When Ge2SSe3 in P-3m1, trigonal is calculated with PBE+D3(BJ), the V/N is 21.6 Å³ per atom.
We ran PBE+U on Sr4VO6 in R-3c, rhombohedral and found that its V/N is 15.1 Å³ per atom.
When HfZrNb2O8 in Pm, monoclinic is calculated with SevenNet-l3i5 (machine-learned potential) (remark: doubtful: it relaxed to a cell whose proportions differ from the given one's by over 8%), the V/N is 11.8 Å³ per atom.
When Ba3TaTi2O9 in P4/mmm, tetragonal (uniaxial [110] strain of +3%) is calculated with DFT (PBE), the V/N is 13.8 Å³ per atom.